Computed values

crystal & case & method & remark & result \\
\hline
reaction Ni(CH2CHCH2)(Cp)* + H* → Ni(CH2CHCH2)* + CpH* on Al/Ni-terminated NiAl(110) precovered with 10.7 H per nm² & lateral cell area: 0.94 nm² & harmonic transition-state theory on optB88-vdW//rev-vdW-DF2 & the same calculation in rev-vdW-DF2 missed its lab check on clean surfaces' barriers; the layer rearranges into a higher form than its reference, and a lower one may exist; the path may rise further; only an estimate, as no saddle converged; may be too fast, as any rise to the separated fragments isn't counted & log10 of the forward rate coefficient in s⁻¹ per surface site at 200 °C, for unit coverages of the reactants -0.1; log10 of the forward rate coefficient in s⁻¹ per surface site at 300 °C, for unit coverages of the reactants 2.0; log10 of the forward rate coefficient in s⁻¹ per surface site at 400 °C, for unit coverages of the reactants 3.6 \\
reaction Ti(C6H6)2* → Ti(cyclo[CCHCHCHCHCH])(C6H6)* + H* on Si-terminated C54-TiSi2(111) precovered with 8.8 Si per nm² & lateral cell area: 1.82 nm² & harmonic transition-state theory on rev-vdW-DF2 & this method missed its lab check on clean surfaces' barriers; the search may have missed a lower arrangement of the layer; may be too fast, as any rise to the separated fragments isn't counted & log10 k$_f$(200 °C) in s⁻¹ 1.9; log10 k$_f$(300 °C) in s⁻¹ 3.8; log10 k$_f$(400 °C) in s⁻¹ 5.1; log10 of the reaction probability per gas-surface collision at 300 °C 0.0 \\
the reaction CH2C(O)CHC(CH)O* + O* → CH2C(O)CHC(C)O* + OH* on Rh(100) & - & harmonic transition-state theory on RPBE//rev-vdW-DF2 & - & log10 of the forward rate coefficient in s⁻¹ per surface site at 200 °C, for unit coverages of the reactants 2.2; log10 of the forward rate coefficient in s⁻¹ per surface site at 300 °C, for unit coverages of the reactants 4.1; log10 of the forward rate coefficient in s⁻¹ per surface site at 400 °C, for unit coverages of the reactants 5.3; log10 of the site-normalized backward rate constant in s⁻¹ at unit coverages, 300 °C 0.2 \\
reaction Ir(C2H4)2(Cp)* → Ir(C2H4)2* + (Cp)* on Ir(111) precovered with 1.9 (Cp) per nm² & lateral cell area: 1.61 nm² & harmonic transition-state theory on rev-vdW-DF2 & this method missed its lab check on clean surfaces' barriers; the layer has a lower arrangement that the search missed; the path may rise further; only an estimate, as no saddle converged; may be too fast, as any rise to the separated fragments isn't counted & log10 k$_f$(200 °C) in s⁻¹ 2.2; log10 k$_f$(300 °C) in s⁻¹ 4.0; log10 k$_f$(400 °C) in s⁻¹ 5.2 \\
reaction cyclo[CH$_2$CH$_2$CH$_2$CHCH]* → cyclo[CH$_2$CH$_2$CHCHCH]* + H* on Si-terminated HfSi(210) (axes b < c < a) & - & harmonic transition-state theory on rev-vdW-DF2 & this method missed its lab check on barriers & log10 k$_f$(200 °C) in s⁻¹ 4.7; log10 k$_f$(300 °C) in s⁻¹ 6.0; log10 k$_f$(400 °C) in s⁻¹ 6.9; log10 of the site-normalized backward rate constant in s⁻¹ at unit coverages, 300 °C 9.5; log10 of the reaction probability per gas-surface collision at 300 °C -2.9 \\
MoOCl$_4$* → MoCl$_4$* + O* on Mo(321) precovered with 7.2 Cl/nm² & lateral cell area: 1.11 nm² & harmonic transition-state theory on r2SCAN+rVV10//rev-vdW-DF2 & the same calculation in rev-vdW-DF2 missed its lab check on clean surfaces' barriers; an adsorbed state may be short-lived; it may split as it lands; the layer rearranges into a higher form than its reference, and a lower one may exist; further bonds break past the saddle & log10 k$_f$(200 °C) in s⁻¹ 12.9; log10 k$_f$(300 °C) in s⁻¹ 12.9; log10 k$_f$(400 °C) in s⁻¹ 12.9 \\
reaction AlCpI2* → AlI2* + (Cp)* on Al/Rh-terminated RhAl(110) & - & harmonic transition-state theory on rev-vdW-DF2 & this method missed its lab check on barriers; an adsorbate's ring lies on the surface, and has nearly left its metal; the barrier may be far too high, as the path may not begin at the reactant's lowest pose; only an estimate, as no saddle converged & log10 k$_f$(200 °C) in s⁻¹ 9.1; log10 k$_f$(300 °C) in s⁻¹ 9.7; log10 k$_f$(400 °C) in s⁻¹ 10.1 \\
reaction Ta(NH2)Cp(CO)3* → Ta(NH2)Cp(CO)2* + CO* on N-terminated ε-TaN(10-11) & - & harmonic transition-state theory on RPBE//rev-vdW-DF2 & no saddle was found on the path & log10 k$_f$(200 °C) in s⁻¹ 13.0; log10 k$_f$(300 °C) in s⁻¹ 13.1; log10 k$_f$(400 °C) in s⁻¹ 13.1; log10 of the site-normalized backward rate constant in s⁻¹ at unit coverages, 300 °C -0.8 \\
reaction AlH(Me-amd)* → Al(Me-amd)* + H* on Al/Cu-terminated θ-CuAl2(101) & Me-amd: N,N'-dimethylacetamidinate & harmonic transition-state theory on r2SCAN+rVV10//rev-vdW-DF2 & the same calculation in rev-vdW-DF2 missed its lab check on barriers & log10 k$_f$(200 °C) in s⁻¹ 11.9; log10 k$_f$(300 °C) in s⁻¹ 12.0; log10 k$_f$(400 °C) in s⁻¹ 12.1; log10 of the site-normalized backward rate constant in s⁻¹ at unit coverages, 300 °C 9.6 \\
Hf(NH)I* dissociation into HfI* and NH* on the Hf/N-terminated HfN(100) surface & - & harmonic transition-state theory on rev-vdW-DF2 & this method missed its lab check on barriers; the saddle is mainly another motion than the bond's breaking & log10 k$_f$(200 °C) in s⁻¹ -18.4; log10 k$_f$(300 °C) in s⁻¹ -13.0; log10 k$_f$(400 °C) in s⁻¹ -9.3; log10 of the site-normalized backward rate constant in s⁻¹ at unit coverages, 300 °C 7.5 \\
cleavage of adsorbed SiH$_2$I$_2$ to adsorbed SiHI$_2$ plus adsorbed H on Ni/Si-terminated NiSi(111) precovered to 1.9 dmap per nm² & 1.54 nm² cell, dmap: 1-dimethylamino-2-propoxide & harmonic transition-state theory on rev-vdW-DF2 & this method missed its lab check on clean surfaces' barriers; the layer has a lower arrangement that the search missed & log10 k$_f$(200 °C) in s⁻¹ 12.7; log10 k$_f$(300 °C) in s⁻¹ 12.8; log10 k$_f$(400 °C) in s⁻¹ 12.8; common logarithm of the reaction probability per surface collision from the gas phase at 300 °C, layer blocking not included 0.0 \\
Al(C$_2$H$_5$)$_2$F* dissociation to Al(C$_2$H$_5$)$_2$* + F* on the RuAl(110) surface exposing both Al and Ru & - & harmonic transition-state theory on optB88-vdW//rev-vdW-DF2 & the same calculation in rev-vdW-DF2 missed its lab check on barriers & log10 k$_f$(200 °C) in s⁻¹ 7.8; log10 k$_f$(300 °C) in s⁻¹ 8.8; log10 k$_f$(400 °C) in s⁻¹ 9.4; log10 of the site-normalized backward rate constant in s⁻¹ at unit coverages, 300 °C 12.9; log10 of the reaction probability per gas-surface collision at 300 °C 0.0 \\